Computed values

formula & symmetry & system & method & remark & distance from the Na atom to its nearest neighbour, Te (charge -3) [Å] & displacement of the Na atom from the lattice site (charge -3) [Å] \\
\hline
2H-MoTe2 & P63/mmc, No. 194 & sodium substitutional on molybdenum & HSE06 & this charge state isn't settled & 2.86 & 0.08 \\